Computed values

Task: estimate the DFT (PBEsol) result for TiAlCu3 [R-3m] (R-3m order with 57% unlike pairs) (remark: doubtful: a label or description may not fit the structure that was computed).
Answer: energy relative to the R3m order with 57% unlike pairs -7.209 meV/atom